Calculated properties

- wurtzite aluminium nitride, Co(Al) defect, charge +1, spin 5/2, about C3v symmetry, nucleus: Co with 4 N at 1.90 Å, part of the defect and with the most spin: DD-PBE0 on HSE06 geometries (remark: transition-metal guests' couplings missed their lab check; the orbital term is left out, and may be large) isotropic ⁵⁹Co hyperfine coupling a -138 MHz, axial ⁵⁹Co hyperfine coupling b (A∥ = a + 2b) 0.83 MHz